Simulation summary

hexagonal epsilon-niobium nitride by rSCAN (remark: doubtful: differences from other cells or methods may come from unequal k-meshes, smearings or other settings) -> density of states within about 0.2 eV of the Fermi level 0.565 states/eV per atom
MnNbO3 (manganese niobium oxide) in R-3c, rhombohedral, non-spin-polarized by DFT-PBEsol -> density of states within about 0.2 eV of the Fermi level 1.511 states/eV per atom, energy relative to the ferromagnetic start 2078 meV per Mn atom
Ag-Au-Zn compound Ag4Au5Zn in P2/m, monoclinic, under uniaxial strain of -0.5% in the [100] direction by DFT-HSE06 -> density of states within about 0.2 eV of the Fermi level 0.235 states/eV per atom, energy relative to the unstrained cell 0.142 meV/atom, uniaxial stress, positive in tension 0.412 GPa
Ca-Pd-Ni-Ga compound CaPdNiGa2 in I-4m2, tetragonal, at p = 2.5 GPa by mTASK -> density of states within about 0.2 eV of the Fermi level 0.425 states/eV per atom
copper germanide in Pm-3m, cubic by DFT-HSE06 -> density of states within about 0.2 eV of the Fermi level 0.234 states/eV per atom, mean Fermi velocity 13.02 10⁵ m/s
Mn3AsCl2Br in Pm, monoclinic, -1% biaxial strain parallel to (010) by DFT (LDA) -> density of states within about 0.2 eV of the Fermi level 0.742 states/eV per atom, spin polarisation near the Fermi level -88.95 %, largest spin moment on one atom 4.460 μB
Nb6InSn in Pm-3 by WC -> density of states within about 0.2 eV of the Fermi level 1.532 states/eV per atom
SrAgIn in P-62m by r2SCAN+SOC -> density of states within about 0.2 eV of the Fermi level 0.578 states/eV per atom